Crystal, Space group, Functional, Remark, Formation enthalpy [eV per atom]
triclinic hafnium gold chloride (HfAuCl6), P-1, rVV10, -, -1.35
hexagonal B2Cl3I3, P-6, DFT (LDA), doubtful: it relaxed to a cell whose proportions differ from the given one's by over 8%, -0.71